{"formula": "tetragonal Au1 K1 S2", "sg": "P4/mbm", "xc": "PET-OMat-S (machine-learned potential)", "elastic stiffness constant C44 [GPa]": 4.42, "Voigt-Reuss-Hill Poisson ratio ν_VRH": 0.328, "vL (polycrystal) [km s⁻¹]": 2.870, "transverse wave speed cT in a polycrystalline solid [km s⁻¹]": 1.452, "Debye temperature (elastic) [K]": 163.6}
{"formula": "LiCdAs", "sg": "P63mc", "xc": "DFT-PBEsol", "elastic stiffness constant C44 [GPa]": 20.83, "Voigt-Reuss-Hill Poisson ratio ν_VRH": 0.289, "vL (polycrystal) [km s⁻¹]": 3.895, "transverse wave speed cT in a polycrystalline solid [km s⁻¹]": 2.120, "Debye temperature (elastic) [K]": 259.1}
{"formula": "TlGeP", "sg": "P3m1", "xc": "PET-MAD-S 1.6 (machine-learned potential)", "elastic stiffness constant C44 [GPa]": 24.81, "Voigt-Reuss-Hill Poisson ratio ν_VRH": 0.293, "vL (polycrystal) [km s⁻¹]": 3.779, "transverse wave speed cT in a polycrystalline solid [km s⁻¹]": 2.046, "Debye temperature (elastic) [K]": 229.0}
{"formula": "rhombohedral Ir1 Ni1 Pt1 Si3", "sg": "R3m", "xc": "PET-OMat-S (machine-learned potential)", "elastic stiffness constant C44 [GPa]": 43.99, "Voigt-Reuss-Hill Poisson ratio ν_VRH": 0.413, "vL (polycrystal) [km s⁻¹]": 4.217, "transverse wave speed cT in a polycrystalline solid [km s⁻¹]": 1.619, "Debye temperature (elastic) [K]": 220.9}
{"formula": "Cs3Cd2Cl7", "sg": "I4/mmm", "xc": "SevenNet-0 (machine-learned potential)", "elastic stiffness constant C44 [GPa]": 6.69, "Voigt-Reuss-Hill Poisson ratio ν_VRH": 0.329, "vL (polycrystal) [km s⁻¹]": 3.075, "transverse wave speed cT in a polycrystalline solid [km s⁻¹]": 1.553, "Debye temperature (elastic) [K]": 161.3}
{"formula": "cubic Ge1 Pd1 Ti1", "sg": "F-43m", "xc": "DFT-PBEsol", "elastic stiffness constant C44 [GPa]": 76.92, "Voigt-Reuss-Hill Poisson ratio ν_VRH": 0.337, "vL (polycrystal) [km s⁻¹]": 5.484, "transverse wave speed cT in a polycrystalline solid [km s⁻¹]": 2.719, "Debye temperature (elastic) [K]": 353.5}
{"formula": "tetragonal Mg2 O1 Sc2 Si2", "sg": "I4/mmm", "xc": "SevenNet-l3i5 (machine-learned potential)", "elastic stiffness constant C44 [GPa]": 26.47, "Voigt-Reuss-Hill Poisson ratio ν_VRH": 0.275, "vL (polycrystal) [km s⁻¹]": 6.552, "transverse wave speed cT in a polycrystalline solid [km s⁻¹]": 3.649, "Debye temperature (elastic) [K]": 460.8}
{"formula": "tetragonal Ru1 Sc2 Zn2", "sg": "I4/mmm", "xc": "PET-OMat-S (machine-learned potential)", "elastic stiffness constant C44 [GPa]": 49.65, "Voigt-Reuss-Hill Poisson ratio ν_VRH": 0.317, "vL (polycrystal) [km s⁻¹]": 4.924, "transverse wave speed cT in a polycrystalline solid [km s⁻¹]": 2.551, "Debye temperature (elastic) [K]": 329.1}
{"formula": "tetragonal Ca1 In1 Pt2 Ti1", "sg": "I-4m2", "xc": "PET-MAD-S 1.6 (machine-learned potential)", "elastic stiffness constant C44 [GPa]": 25.60, "Voigt-Reuss-Hill Poisson ratio ν_VRH": 0.376, "vL (polycrystal) [km s⁻¹]": 3.820, "transverse wave speed cT in a polycrystalline solid [km s⁻¹]": 1.703, "Debye temperature (elastic) [K]": 208.1}
{"formula": "In4P3Sb", "sg": "R3m", "xc": "DFT-PBEsol", "elastic stiffness constant C44 [GPa]": 23.51, "Voigt-Reuss-Hill Poisson ratio ν_VRH": 0.303, "Vickers hardness (empirical model) [GPa]": 3.977, "vL (polycrystal) [km s⁻¹]": 4.284, "transverse wave speed cT in a polycrystalline solid [km s⁻¹]": 2.277, "Debye temperature (elastic) [K]": 250.9}
{"formula": "hexagonal Au1 N2 Ti3", "sg": "P6_3/mmc", "xc": "MACE-MPA-0 (machine-learned potential)", "elastic stiffness constant C44 [GPa]": 51.41, "Voigt-Reuss-Hill Poisson ratio ν_VRH": 0.319, "vL (polycrystal) [km s⁻¹]": 5.710, "transverse wave speed cT in a polycrystalline solid [km s⁻¹]": 2.947, "Debye temperature (elastic) [K]": 425.7}
{"formula": "cubic Al1 Ir1 Mg1 Zr1", "sg": "F-43m", "xc": "SG4", "elastic stiffness constant C44 [GPa]": 103.8, "Voigt-Reuss-Hill Poisson ratio ν_VRH": 0.308, "vL (polycrystal) [km s⁻¹]": 5.308, "transverse wave speed cT in a polycrystalline solid [km s⁻¹]": 2.796, "Debye temperature (elastic) [K]": 366.7}
{"formula": "rhombohedral Ga1 In1 Se2", "sg": "R3m", "xc": "rVV10", "elastic stiffness constant C44 [GPa]": 9.41, "Voigt-Reuss-Hill Poisson ratio ν_VRH": 0.277}
{"formula": "tetragonal Cd4 Mg1 Se5", "sg": "I-4m2", "xc": "PET-OMAD-S (machine-learned potential)", "elastic stiffness constant C44 [GPa]": 20.68, "Voigt-Reuss-Hill Poisson ratio ν_VRH": 0.371, "vL (polycrystal) [km s⁻¹]": 3.627, "transverse wave speed cT in a polycrystalline solid [km s⁻¹]": 1.641, "Debye temperature (elastic) [K]": 182.0}
{"formula": "rhombohedral Mg1 Se3 Te2 Zn4", "sg": "R3m", "xc": "PET-MAD-S 1.6 (machine-learned potential)", "elastic stiffness constant C44 [GPa]": 18.58, "Voigt-Reuss-Hill Poisson ratio ν_VRH": 0.297, "vL (polycrystal) [km s⁻¹]": 4.034, "transverse wave speed cT in a polycrystalline solid [km s⁻¹]": 2.166, "Debye temperature (elastic) [K]": 243.7}
{"formula": "2H-YCuO2", "sg": "P63/mmc", "xc": "PET-OMAD-S (machine-learned potential)", "elastic stiffness constant C44 [GPa]": 37.27, "Voigt-Reuss-Hill Poisson ratio ν_VRH": 0.307}
{"formula": "hexagonal Ni6 Si4 Zr1", "sg": "P-6m2", "xc": "MACE-MPA-0 (machine-learned potential)", "elastic stiffness constant C44 [GPa]": 100.4, "Voigt-Reuss-Hill Poisson ratio ν_VRH": 0.302, "vL (polycrystal) [km s⁻¹]": 6.410, "transverse wave speed cT in a polycrystalline solid [km s⁻¹]": 3.412, "Debye temperature (elastic) [K]": 491.0}
{"formula": "tetragonal Au1 Hf1 Ti2", "sg": "P4/mmm", "xc": "PET-OMat-S (machine-learned potential)", "elastic stiffness constant C44 [GPa]": 90.75, "Voigt-Reuss-Hill Poisson ratio ν_VRH": 0.329, "vL (polycrystal) [km s⁻¹]": 4.075, "transverse wave speed cT in a polycrystalline solid [km s⁻¹]": 2.058, "Debye temperature (elastic) [K]": 260.0}
{"formula": "trigonal Be1 Mg1 Se4 Zn2", "sg": "P3m1", "xc": "SevenNet-0 (machine-learned potential)", "elastic stiffness constant C44 [GPa]": 20.78, "Voigt-Reuss-Hill Poisson ratio ν_VRH": 0.324, "vL (polycrystal) [km s⁻¹]": 4.551, "transverse wave speed cT in a polycrystalline solid [km s⁻¹]": 2.321, "Debye temperature (elastic) [K]": 272.5}
{"formula": "rhombohedral S2 Se2 Te1 Zn5", "sg": "R3m", "xc": "MACE-MPA-0 (machine-learned potential)", "elastic stiffness constant C44 [GPa]": 20.36, "Voigt-Reuss-Hill Poisson ratio ν_VRH": 0.307, "vL (polycrystal) [km s⁻¹]": 4.280, "transverse wave speed cT in a polycrystalline solid [km s⁻¹]": 2.258, "Debye temperature (elastic) [K]": 262.7}
{"formula": "trigonal magnesium orthogermanate", "sg": "P-3m1", "xc": "SevenNet-l3i5 (machine-learned potential)", "elastic stiffness constant C44 [GPa]": 58.93, "Voigt-Reuss-Hill Poisson ratio ν_VRH": 0.269, "vL (polycrystal) [km s⁻¹]": 6.963, "transverse wave speed cT in a polycrystalline solid [km s⁻¹]": 3.915, "Debye temperature (elastic) [K]": 576.6, "experimental value": "Mg2GeO4 (olivine structure, Pnma): longitudinal speed of sound 7.31 km/s (polycrystal, bulk density 4.038 g/cm3), transverse speed of sound 4.16 km/s (polycrystal, bulk density 4.038 g/cm3)"}
{"formula": "trigonal Al1 Ge1 Sb1 Se1", "sg": "P3m1", "xc": "SevenNet-0+D3(BJ) (machine-learned potential)", "elastic stiffness constant C44 [GPa]": 10.50, "Voigt-Reuss-Hill Poisson ratio ν_VRH": 0.362}
{"formula": "ZnIn2Te4", "sg": "I-4", "xc": "DFT-PBEsol", "elastic stiffness constant C44 [GPa]": 21.41, "Voigt-Reuss-Hill Poisson ratio ν_VRH": 0.262, "vL (polycrystal) [km s⁻¹]": 2.967, "transverse wave speed cT in a polycrystalline solid [km s⁻¹]": 1.685, "Debye temperature (elastic) [K]": 174.3}
{"formula": "In4PAs2Sb", "sg": "P-4m2", "xc": "DFT (LDA)", "elastic stiffness constant C44 [GPa]": 35.50, "Voigt-Reuss-Hill Poisson ratio ν_VRH": 0.304, "Vickers hardness (empirical model) [GPa]": 4.061, "vL (polycrystal) [km s⁻¹]": 4.109, "transverse wave speed cT in a polycrystalline solid [km s⁻¹]": 2.180, "Debye temperature (elastic) [K]": 239.0}
{"formula": "rhombohedral Bi1 I6 In2 Rb1", "sg": "R3", "xc": "DFT-PBEsol", "elastic stiffness constant C44 [GPa]": 4.55}
{"formula": "rhombohedral Mg4 Se5 Zn1", "sg": "R3m", "xc": "PET-MAD-S 1.6 (machine-learned potential)", "elastic stiffness constant C44 [GPa]": 15.72, "Voigt-Reuss-Hill Poisson ratio ν_VRH": 0.328, "vL (polycrystal) [km s⁻¹]": 4.532, "transverse wave speed cT in a polycrystalline solid [km s⁻¹]": 2.295, "Debye temperature (elastic) [K]": 259.8}
{"formula": "cubic Mg3 Se4 Zn1", "sg": "P-43m", "xc": "AM05", "elastic stiffness constant C44 [GPa]": 25.41, "Voigt-Reuss-Hill Poisson ratio ν_VRH": 0.338, "vL (polycrystal) [km s⁻¹]": 4.460, "transverse wave speed cT in a polycrystalline solid [km s⁻¹]": 2.206, "Debye temperature (elastic) [K]": 250.7}
{"formula": "rhombohedral Cs1 I1 O3", "sg": "R3m", "xc": "DFT-PBEsol", "elastic stiffness constant C44 [GPa]": 14.15, "Voigt-Reuss-Hill Poisson ratio ν_VRH": 0.243, "vL (polycrystal) [km s⁻¹]": 2.885, "transverse wave speed cT in a polycrystalline solid [km s⁻¹]": 1.680, "Debye temperature (elastic) [K]": 206.0}
{"formula": "tetragonal Ag2 As1 Cu1 Se4", "sg": "I-4", "xc": "PET-MAD-S 1.6 (machine-learned potential)", "elastic stiffness constant C44 [GPa]": 18.79, "Voigt-Reuss-Hill Poisson ratio ν_VRH": 0.382, "vL (polycrystal) [km s⁻¹]": 3.562, "transverse wave speed cT in a polycrystalline solid [km s⁻¹]": 1.556, "Debye temperature (elastic) [K]": 180.4}
{"formula": "hexagonal Al4 Ca3 Sn2", "sg": "P-62m", "xc": "MACE-MPA-0 (machine-learned potential)", "elastic stiffness constant C44 [GPa]": 27.28, "Voigt-Reuss-Hill Poisson ratio ν_VRH": 0.292, "vL (polycrystal) [km s⁻¹]": 4.600, "transverse wave speed cT in a polycrystalline solid [km s⁻¹]": 2.494, "Debye temperature (elastic) [K]": 287.4}
{"formula": "rhombohedral Ga2 S1 Te1", "sg": "R3m", "xc": "PET-OMat-S+D3(BJ) (machine-learned potential)", "elastic stiffness constant C44 [GPa]": 7.35, "Voigt-Reuss-Hill Poisson ratio ν_VRH": 0.263}
{"formula": "rhombohedral C1 Nb1 Ti1", "sg": "R3m", "xc": "PET-OMAD-S (machine-learned potential)", "elastic stiffness constant C44 [GPa]": 28.28, "Voigt-Reuss-Hill Poisson ratio ν_VRH": 0.358}